Computed values

[LDA] Ag₃Ca₃AsP₂ (P6̄2c) (remark: doubtful: it includes the strain energy of another functional's geometry): energy relative to the P6̄2m ordering with 67% unlike pairs = 4.589 meV atom⁻¹